Formula & Space group & System & experiment & Functional & Remark & Result \\
\hline
LaY2S3 & Immm & - & - & GGA-PBE & - & volume 22.5 Å3/atom \\
Ga₅AlAs₆ & C222 & neutral As vacancy defect (next to 4 Ga), 24 atoms per supercell & - & PBE+D4 & - & theoretical largest eigenvalue gap in the neighborhood of the Fermi level 0.360 eV; theoretical energy gap between occupied and unoccupied states 0.000 eV \\
Ni₂AuSn & Fm3̄m & (110)-oriented surface, 6.5 Å thick film & - & PET-OMat-S (machine-learned potential) & - & surface energy γ 1.04 J/m^2 \\
VBrCl & Cm & - & - & PBE+D3(BJ) & - & largest single-site spin moment (m_max) 2.324 Bohr magnetons \\
RbSbO₃ & Pm3̄m & - & - & BLYP & - & volume 14.5 Å3/atom \\
GeSiN₂O & P2₁ & (100)-oriented surface, 14.4 Å thick film & - & GGA-PBEsol & - & conduction band minimum below the vacuum level 3.80 eV \\
In3PAsBi & C2 & - & - & SevenNet-0 (machine-learned potential) & - & volume 31.7 Å3/atom \\
Au₆AsPS₆ & R3 & - & - & LDA & doubtful & electron effective mass m* 0.31 m_e \\
PdAg3 & Pnnm & (100) surface, 5.0 Å film & - & GGA-PBE & - & DOS near EF (about ±0.2 eV) 0.352 states/eV per atom \\
ordered Hf₀.₅Zr₀.₅N & P6̄m2 & neutral N self-interstitial, 36-atom host supercell, chemical potentials taken from the elemental phases & - & PET-MAD-S 1.6 (machine-learned potential) & - & formation enthalpy 3.38 eV \\
Bi4Sb4S6TeSe5 & Pm & - & - & r2SCAN+rVV10 & - & theoretical band gap 0.33 eV \\
Ta2NbC3 & C2/m & S substituting for C (site 2 of 2), 1 in 15 & - & GGA-PBEsol & - & energy of substitution 0.91 eV \\
In₃As₂Sb & P3m1 & neutral Sb vacancy defect, 24-atom host supercell, chemical potentials taken from the elemental phases & - & LDA & doubtful: it includes the strain energy of another functional's geometry & formation enthalpy 2.22 eV \\
scandium(III) oxide & C2/m & (100)-oriented surface, 22.5 Å thick film & bulk Sc2O3 (Ia-3): band gap 5.7 eV & HSE06 & - & theoretical band gap 5.49 eV \\
Pt4SSe7 & - & V substituting for Pt (site 1 of 3) in a sheet, 1 in 8 & - & GGA-PBE & doubtful & conduction band minimum below the vacuum level 4.58 eV \\
ordered PbSe₀.₂Te₀.₈ & R3̄m & - & - & GGA-PBEsol & - & bulk modulus B0 46 GPa \\
TiNbO₄ & - & slab model of the (100) surface, thickness ≈ 13 Å, indexed as {110} in the underlying tetragonal cell, S substituted for the outermost O & - & r²SCAN & doubtful & electron work function 5.43 eV \\
YSc₃In₄Al₄N₁₂ & P3m1 & - & - & GGA-PBEsol & - & harmonic average of the effective mass of holes over crystal directions 0.710 m_e; G_Hill 116.5 GPa; VRH Young's modulus 294.1 GPa; elastic modulus C11 380.6 GPa; elastic modulus C12 135.8 GPa; elastic modulus C13 99.53 GPa \\
CoNiSi4 & R-3m & (11-20) surface, 7.5 Å film & - & r2SCAN+rVV10 & - & electron work function 5.12 eV \\
MoRu₂Al & Fm3̄m & - & - & GGA-PBEsol & - & a-axis lattice constant 6.055 angstrom \\
Pb₂HfTiO₆ & P4mm & - & - & PBE0 & - & theoretical largest eigenvalue gap in the neighborhood of the Fermi level 4.190 eV; theoretical energy gap between occupied and unoccupied states 4.190 eV \\
beta-indium(II) selenide & - & - & - & PET-OMAD-S+D3(BJ) (machine-learned potential) & - & volume 27.5 Å3/atom \\
MoSTe & R3m & two-dimensional structure, thickness 1 layer & - & LDA & - & energy of cleavage 0.30 J/m^2 \\
Ru₃Ni & Pmmm & (110)-oriented surface, 8.6 Å thick film & - & GGA-PBE & - & DOS near EF (about ±0.2 eV) 1.293 states/eV per atom \\
Ti5ZrN6 & P-3m1 & - & - & r²SCAN & - & DOS near EF (about ±0.4 eV) 0.390 states/eV per atom \\
ordered InSe₀.₅S₀.₅ & Pmn2₁ & (100)-oriented surface, 4.0 Å thick film & - & PBEsol+D3 & - & conduction band minimum below the vacuum level 4.08 eV \\
CuAl2-type Zr₂Rh & - & neutral Zr antisite on the Rh site, 24-atom simulation cell, Rh-rich chemical potentials & - & AM05 & doubtful: it includes the strain energy of another functional's geometry & formation enthalpy 3.38 eV \\
Al₅InP₃As₃ & Cm & - & - & GFN1-xTB (tight binding) & - & bulk modulus B0 66 GPa \\
Pb2ZrTiO6 & P4mm & - & - & SevenNet-l3i5+D3(BJ) (machine-learned potential) & - & E_form -2.43 eV per atom \\
SnScSbTe₄ & - & neutral Te vacancy defect (next to 3 Sb) in a sheet, 28 atoms per supercell & - & HSE06 & doubtful: the step to a band edge, which was taken from another method's bands, may not hold here & theoretical largest eigenvalue gap in the neighborhood of the Fermi level 0.330 eV \\
Ga2AlP2Sb & Imm2 & Ge substituting for Ga (next to 2 P and 2 Sb), under -2.25% of biaxial strain in the (001) plane ({001} on the underlying tetragonal axes), 1 in 10 & - & GGA-PBEsol & - & energy of substitution 1.28 eV \\
IrCoCdSi & P4mm & (110)-oriented surface, 6.0 Å thick film & - & r²SCAN & - & DOS near EF (about ±0.2 eV) 0.529 states/eV per atom; DOS spin polarization near EF -5.85 %; largest single-site spin moment (m_max) 1.137 Bohr magnetons \\